| Crystal | Space group | Case | Theory | Remark | Result |
|---|---|---|---|---|---|
| Sr2Fe3O5 | Cmmm | - | PET-OMat-S (machine-learned potential) | - | volume 14 Å³ per atom |
| Rb2TiBrCl5 | I4mm | +2.25% uniaxial strain along [110] | HSE06 | - | calculated smallest direct gap 3.162 eV; energy relative to the unstrained cell 0.401 meV/atom; uniaxial stress, positive in tension 0.251 GPa |
| CsScS2 | No. 194 | - | r²SCAN+SOC | - | hole mass (harmonic mean over directions) 0.681 m_e |
| Cs2MnF4 | No. 139 | - | PBEsol | not the ground state | bulk modulus 35 GPa |